Cu<sub>7</sub>Au<sub>5</sub> in C2/m, neutral gold vacancy defect (VAu) (next to 5 Au and 7 Cu), 36-atom host supercell, Cu-rich regime | r²SCAN+D3(BJ)-ATM+SOC (remark: doubtful: it includes the strain energy of another functional's geometry) | energy of formation 1.14 eV
TiS in P63/mmc, Ru substituting for Ti, 1 in 18 | PET-OMAD-S (machine-learned potential) | substitutional energy 2.88 eV
In<sub>5</sub>NiY<sub>3</sub> in P-62m | HSE06 (remark: doubtful: it includes the strain energy of another functional's geometry) | heat of formation -0.61 eV/atom
Hg<sub>2</sub>CdTe<sub>3</sub> in F222, (110) surface plane, film thickness 7.5 Å | PBEsol | surface energy γ 0.20 J m⁻²
BiRuSc<sub>2</sub> in P4/mmm, (110) surface plane, film thickness 9.2 Å | r2SCAN | WF 4.05 eV
YbPdPb in P-62m | BEEF-vdW | density of states within about 0.2 eV of the Fermi energy 0.450 states/eV per atom
NiScLaP<sub>2</sub> in P6<sub>3</sub>mc, (10-10) surface plane, film thickness 10.4 Å | HSE06 (remark: doubtful: it includes the strain energy of another functional's geometry) | surface energy γ 1.92 J m⁻²
Mn<sub>3</sub>Zr<sub>3</sub>Ge<sub>2</sub>Si in P-62m, (10-10) surface plane, film thickness 17.0 Å | PBEsol | average nearest-neighbour interatomic distance 2.541 angstrom | slab thickness between the outermost nuclei 15.69 angstrom | closest atom–atom distance 2.381 angstrom
Co3NiS8 in C2/m | r²SCAN+rVV10 | heat of formation -0.46 eV/atom
Ga2Al2AsSb3 in P3m1, neutral Sb vacancy (next to 1 Al and 3 Ga), 32-atom cell | r2SCAN | density of states within about 0.4 eV of the Fermi energy 0.088 states/eV per atom
Sn<sub>3</sub>Y<sub>2</sub>Sb in I4<sub>1</sub>/amd, neutral tin vacancy defect (VSn) (12-fold site), 24-atom cell, chemical potentials of the pure elements | r2SCAN | energy of formation 1.44 eV
Pd<sub>6</sub>VTa in P4/mmm | r2SCAN | density of states within about 0.4 eV of the Fermi energy 0.702 states/eV per atom | largest local magnetic moment (spin contribution) 2.150 Bohr magnetons
TaNbAgS4 in P3m1, sheet, 1 layer | MS-PBEl (remark: doubtful) | WF 5.76 eV
Al<sub>3</sub>Cu<sub>2</sub>NiZr<sub>3</sub> in P-62m, (10-10) surface plane, film thickness 16.9 Å | PBEsol | density of states within about 0.2 eV of the Fermi energy 0.688 states/eV per atom
Cu<sub>2</sub>ScMg in P4/mmm, zinc substituting for copper (ZnCu), 1-in-16 replacement | SevenNet-0 (machine-learned potential) | substitutional energy -0.17 eV
Sn<sub>2</sub>Ge<sub>4</sub>SeTe<sub>5</sub> in P3m1, antimony substituting for tin (SbSn) (3-fold site), 1-in-6 replacement | HSE06 (remark: doubtful: it includes the strain energy of another functional's geometry) | substitutional energy 1.31 eV
ordered In<sub>0.5</sub>Al<sub>0.5</sub>Se in Cc, (010) surface plane, film thickness 8.7 Å | PBEsol | theoretical min. direct gap 2.018 eV
indium sesquitelluride (In<sub>2</sub>Te<sub>3</sub>) in R-3c, (0001) surface plane, film thickness 6.7 Å | HSE06 (remark: doubtful: it includes the strain energy of another functional's geometry) | surface energy γ 0.07 J m⁻²
BaMnP2Se8 in P-3, (10-10) surface, 15.8 Å film | PBEsol+DMFT | theoretical band gap E<sub>g</sub> 0.53 eV
TiRh4Al3 in P4/mmm, neutral Rh vacancy, 32-atom cell | r2SCAN | density of states within about 0.4 eV of the Fermi energy 0.382 states/eV per atom
Cu2InAlO4 in Pmma, neutral O vacancy (next to 2 Al, 1 Cu and 1 In), 32-atom cell | r2SCAN | theoretical maximum gap around the Fermi energy 1.584 eV | theoretical energy gap between occupied and unoccupied states 1.584 eV
Cu<sub>6</sub>Ba<sub>2</sub>P<sub>3</sub> in P-62m, lanthanum substituting for barium (LaBa), 1-in-6 replacement | PBEsol | substitutional energy -0.67 eV
LaRuCo2 in R3m, (11-20) surface, 6.2 Å film | PBEsol | WF 3.70 eV
KMnO4 in Pnma, (001) surface, 7.4 Å film | LDA+U | theoretical min. direct gap 2.375 eV
In<sub>9</sub>Mg<sub>2</sub>Sr<sub>3</sub> in C2/m, germanium substituting for indium (GeIn) (8-fold site), 1-in-18 replacement | PBEsol | density of states within about 0.4 eV of the Fermi energy 0.389 states/eV per atom
Ca3AgIn2 in P4/mmm, (110) surface, 7.8 Å film | HSE06 (remark: doubtful) | density of states within about 0.2 eV of the Fermi energy 0.469 states/eV per atom
Ni<sub>3</sub>Pt<sub>2</sub>Co<sub>3</sub> in Pmmm | r2SCAN | magnetic moment per atom 1.14 μB per atom
Zr3FeCu in C2/m | EAM (force field) (remark: doubtful: it relaxed to a cell whose proportions differ from the given one's by over 8%) | volume 17.7 Å^3/atom
In2SnO5 in Cmcm, Ga substituting for In, 1 in 8 | r²SCAN+SOC (remark: doubtful: it includes the strain energy of another functional's geometry) | substitutional energy -0.26 eV
wolframite-type GaTaO4 in P2/c, Zn substituting for Ta, 1 in 4 | r2SCAN | a 4.536 angstrom | unit-cell parameter b 5.620 angstrom | unit cell dimension c 5.011 angstrom | average bond length at the dopant site (6 nearest neighbors) 2.043 angstrom | per-atom volume change ΔV/V<sub>0</sub> 0.401 %
Mg2YAs2 in P-3m1 | LDA | density of states within about 0.2 eV of the Fermi energy 0.345 states/eV per atom
Ga<sub>5</sub>InS<sub>6</sub> in P3m1, lead substituting for indium (PbIn), 1-in-4 replacement | LDA (remark: doubtful: the moment doesn't fit the electron count, so bands are partly filled on this k-mesh) | total magnetic moment per cell 0.556 Bohr magnetons | largest local magnetic moment (spin contribution) 0.093 Bohr magnetons